InPd4Y5 in P4/mmm, #123, La_Y center (14-fold site), 1 in 20 by DFT (r2SCAN) => lattice parameter a 3.527 angstrom, c lattice constant 18.19 angstrom, avg. dopant–NN distance (14 neighbors) 3.306 angstrom, volumetric strain based on volume per atom 0.689 %
Al5Cu7Zr in C2, #5, neutral V_Al center (next to 6 Al, 7 Cu and 1 Zr), 26-atom cell by DFT (r2SCAN) => average DOS within approximately ±0.4 eV of the Fermi level 0.355 states/eV per atom